Calculated properties

r2SCAN run on KPS₂ (P-3m1, No. 164) finished: mean electron mass = 0.23 electron masses